{"compound": "Y₆GaTe₅", "space_group": "C2/m", "system": "Ti replacing Y (Ti_Y) (site 1 of 2), 1/18 substitution", "method": "r²SCAN", "remark": "doubtful", "density of states within about 0.4 eV of the Fermi level [states/eV per atom]": 0.408, "net spin moment of the cell [μB]": 1.793, "largest spin moment on one atom [μB]": 1.624}
{"compound": "Sn2Ge3Si7", "space_group": "Cm", "method": "GGA-PBEsol", "theoretical gap between filled and empty levels [eV]": 0.164}
{"compound": "RhNiCuGa(1 1 0)", "space_group": "F4̄3m", "system": "t_film = 10.2 Å", "method": "HISS", "remark": "doubtful: it includes the strain energy of another functional's geometry", "surface energy [J/m²]": 1.89}
{"compound": "FePd₃Cu(0 1 0)", "space_group": "Cmcm", "system": "t_film = 8.9 Å", "method": "HSE06", "net moment [μB per atom]": 0.91}
{"compound": "MgV₂ZrO₆", "space_group": "R3", "system": "Ti replacing vanadium (Ti_V) (site 1 of 2), 1/8 substitution", "method": "HSE06", "remark": "doubtful", "theoretical widest gap near the Fermi level [eV]": 1.490}
{"compound": "ordered Si₀.₅Ge₀.₂₅Sn₀.₂₅", "space_group": "Fmm2", "method": "LDA", "volume [Å³ per atom]": 24.4}
{"compound": "Ba3Ga3Si2NbO14", "space_group": "P321", "system": "H substituting for O (site 1 of 3), 7.14% H", "method": "r²SCAN", "lattice constant a [Å]": 8.556, "lattice constant c [Å]": 5.259, "mean distance from the doped site to its nearest neighbour [Å]": 1.519, "change in volume per atom [%]": 1.587}
{"compound": "TlCdSb", "system": "(010) film, about 10 Å thick", "method": "HSE06", "remark": "doubtful: this k-mesh is coarse for a metal", "electron affinity [eV]": 3.66}
{"compound": "ordered PbSe₀.₅Te₀.₅(1 0 0)", "space_group": "I4₁/amd", "system": "t_film = 15.7 Å", "method": "r²SCAN", "ionization potential [eV]": 4.60}
{"compound": "Ba₂AuIn₃Al₄", "space_group": "P4̄m2", "system": "Si replacing In (Si_In) (4-fold site), Si doping level: 6.67%", "method": "GGA-PBEsol", "lattice constant a [Å]": 4.653, "lattice constant c [Å]": 11.33, "mean distance from the doped site to its 4 nearest neighbours [Å]": 2.533, "change in volume per atom [%]": -0.919}
{"compound": "TiRhPtZn(1 0 0)", "space_group": "I4̄m2", "system": "t_film = 6.0 Å", "method": "r²SCAN", "work function [eV]": 4.55}
{"compound": "ordered Al₀.₅In₁.₅Cu", "space_group": "Fmm2", "method": "r2SCAN+D3(BJ)", "density of states within about 0.4 eV of the Fermi level [states/eV per atom]": 0.343}
{"compound": "CsK₂InCl₆", "space_group": "R3", "system": "neutral In interstitial (Inᵢ), relative to the pure elements, supercell of 40 atoms", "method": "r2SCAN+rVV10", "defect formation energy [eV]": 0.82}
{"compound": "Y₂HfP₃", "space_group": "I4/mmm", "system": "neutral vacancy on the Hf sublattice (V_Hf), calculated in a cell of 30 atoms", "method": "GGA-PBEsol", "density of states within about 0.4 eV of the Fermi level [states/eV per atom]": 0.180}
{"compound": "MgAgInSe₂S", "space_group": "Cm", "method": "HSE06", "remark": "doubtful: it includes the strain energy of another functional's geometry", "energy of mixing from MgAgInSe3 and MgAgInS3 in the Cm structure [meV/atom]": 12.4}
{"compound": "ordered GaP₀.₅Sb₀.₅(1 1 0)", "space_group": "I4̄2d", "system": "t_film = 8.2 Å", "method": "HSE06", "ionization potential [eV]": 5.32}